DFT results

1. As₃Ga₄N [Amm2, No. 38], Zn-for-Ga substitution (next to 2 N), 1 in 16: LDA near-Fermi-level density of states (DOS, window half-width ≈ 0.4 eV) 0.176 states/eV per atom
2. AlIn₂Zr [I4/mmm, No. 139], neutral Al interstitial, 36-atom cell: PBEsol near-Fermi-level density of states (DOS, window half-width ≈ 0.4 eV) 0.281 states/eV per atom
3. TaMo2SeS5 [Cm]: r2SCAN+D3(BJ) mean atomic volume 18.7 Å^3/atom
4. AgIn₄La₅ [P4/mmm, No. 123]: PBEsol frequency of the lowest Γ-point optical mode (negative values denote imaginary frequencies) 33.17 1/cm
5. InNaO₆Si₂ pyroxene(001) surface, 10.3 Å film: HISS theoretical electronic band gap 3.89 eV
6. CaSiSr(110) surface [F4̄3m, No. 216], 5.2 Å film: vdW-DF-C09 (remark: doubtful: it includes the strain energy of another functional's geometry) surface formation energy 0.79 J/m2
7. UFe4Sn2 [P42/mnm], (100) surface, 3.5 Å film: PBEsol net magnetic moment μ 0.81 μ_B/atom
8. K2Sb2SeTe3 [P1], neutral Se-on-Sb antisite (site 1 of 2), 32-atom cell, from the pure elements: LDA (remark: doubtful) formation energy E_f 1.00 eV
9. ordered HfSe₁.₂Te₀.₈ [Cm, No. 8], two-dimensional (2D) nanosheet, 1 layer: HSE06+D3(BJ) (remark: doubtful: this k-mesh is coarse for a metal) VBM depth below vacuum 5.21 eV
10. Pb7STe6 [P-1], Na substituting for Pb (site 4 of 4), 1 in 14: r2SCAN+SOC (remark: doubtful: it includes the strain energy of another functional's geometry) ΔE_sub -0.84 eV
11. C₂N₅V₂W₅ [P3m1, No. 156], Mo-for-W substitution (site 4 of 5), 6.67% Mo: HSE12s near-Fermi-level density of states (DOS, window half-width ≈ 0.4 eV) 0.262 states/eV per atom
12. Au₃In₃PdSn₃ [P3m1, No. 156], neutral antisite Au on the In sublattice (next to 4 Au, 3 In and 3 Sn), 30-atom cell, from the pure elements: HSE06 (remark: doubtful: it includes the strain energy of another functional's geometry) formation energy E_f 0.30 eV